crystal, space group, method, remark, energy relative to the composition-weighted average of RbCuO2 and RbAuO2 in their Cmcm forms [meV per atom]
Rb4CuAu3O8, #8, OFR2, doubtful: it includes the strain energy of another functional's geometry, 5.158
Rb2CuAuO4, #38, PBEsol+U+D3(BJ), doubtful: it includes the strain energy of another functional's geometry, 11.86